Simulation summary

1. tetragonal PF4Cl (space group P4/nmm): HSE06@PBE calculated smallest direct gap 4.291 eV
2. monoclinic CaVAsO6 (space group Cm), -0.5% biaxial strain parallel to (001): GGA-PBEsol cell volume per atom 14.4 Å^3/atom
3. WHfS3Te (space group P3m1): rev-vdW-DF2 cell volume per atom 21.1 Å^3/atom
4. CuPt-ordered InGaAs2 (space group R3m), +1.2% biaxial strain in the (0001) plane: GGA-PBEsol softest optical mode frequency at q = 0 (negative if unstable) 47.62 cm-1
5. Ni3Pd (space group Fm-3m), at 7.5 GPa: GGA-PBEsol cell volume per atom 11.2 Å^3/atom
6. orthorhombic Ti2CoAl3 intermetallic (space group Pmm2): GGA-PBEsol electronic density of states near the Fermi level (within about 0.4 eV) 0.798 states/eV per atom, spin polarization around the Fermi energy -0.11 %, max. atomic spin moment m_s 0.346 μB
7. zinc-blende aluminium antimonide, lattice fixed to that of GaSb: optB86b-vdW bulk modulus B 56 GPa; vs expt.: unstrained AlSb (4-coordinated, F-43m): bulk modulus 57.3 GPa
8. monoclinic gallium aluminum oxide GaAlO3 (space group Cm): GGA-PBEsol hole effective mass (harmonic mean over directions) 3.362 m_e
9. Fe4Co3Ni (space group Im-3m), +2% uniaxial strain along [111], other dimensions held: GGA-PBE magnetic moment per atom 2.12 Bohr magnetons per atom
10. TaZrGe2 (space group Cmmm), at 5 GPa: LDA electronic density of states near the Fermi level (within about 0.2 eV) 0.435 states/eV per atom, average Fermi velocity 5.320 10⁵ m/s
11. monoclinic scandium orthotantalate (space group P2_1), +1.5% biaxial strain parallel to (100): SevenNet-0 (machine-learned potential) cell volume per atom 11.4 Å^3/atom
12. RbAu5 (space group P6/mmm): r²SCAN ΔE_f -0.22 eV per atom